First-principles data

Task: estimate the revPBE result for CrWN2 [P-6m2] (remark: doubtful: it includes the strain energy of another functional's geometry).
Answer: energy relative to the P-62m ordering 64.26 meV per atom